* (NO2)SbF6 [Cmmm], gap: G0W0: G₀W₀@r²SCAN theoretical least direct gap by G0W0, before the exciton 9.32 eV